Crystal, System, Method, Remark, Migration barrier of the pair of substitutional Sn and a vacancy on Mo sites (along [010]) [eV], Migration barrier of the pair of substitutional Sn and a vacancy on Mo sites (along [-100]) [eV], Migration barrier of the Sn interstitial or interstitialcy (along [010]) [eV], Migration barrier of the Sn interstitial or interstitialcy (along [-100]) [eV]
Sn diffusion along the coincidence interface of Mo(001) with TiN(001), "commensurate 8:9 interface supercell, rotated 45°, TiN strained -0.7%/-0.7%", DFT-PBEsol, the same calculation in r2SCAN missed its lab check; an idealized interface, 2.41, 2.41, 2.28, 2.28